Computed values

Q: What does HSE give for Ce at a substitutional site in C (Fd-3m, #227) (charge +2) (remark: from a small supercell, whose images affect the defect strongly)?
A: The on-site force constant of Ce along the softest direction is 33.6 eV/Å², the Ce self-force constant in the principal direction of intermediate stiffness is 33.6 eV/Å² and the on-site IFC of Ce (stiffest axis) is 84.4 eV/Å².